Simulation summary

crystal; case; method; remark; result
bare Cu(111) surface; "reaction [C7H8N]* + Ru(EtCp)2 → EtCp* + [C7H8N]Ru(EtCp) (Ru(EtCp)2 = bis(ethylcyclopentadienyl)ruthenium) at a full inhibitor layer of p-toluidine (bound by toluidine → C7H8N* + ½ H2; 4.0 per nm²), slab cell with a surface area of 1.48 nm²"; rev-vdW-DF2//r2SCAN+rVV10; "not checked against measurements; a higher saddle may lie on the way; a surface atom is drawn up, over an unknown barrier; an inhibitor lifts off the surface, over an unknown barrier; from a constrained structure, not a true saddle; the products lie above the transition state"; transition-state energy (relative to the separated reactants) 3.56 eV
bare W(110) surface; "reaction MoF6 → MoF5* + F* at a full inhibitor layer of butanal (bound by butanal → C4H7O* + ½ H2; 4.0 per nm²), less one molecule per cell,, slab cell with a surface area of 1.48 nm²"; optB88-vdW//r2SCAN+rVV10; not checked against measurements; "transition-state energy (relative to the separated reactants) -2.89 eV; activation barrier (from the adsorbed state) 0.01 eV; shift of the transition-state energy by the inhibitor (inhibited less uninhibited surface, each at its best site) -0.18 eV; reaction energy (from the separated reactants to the adsorbed products) -3.00 eV"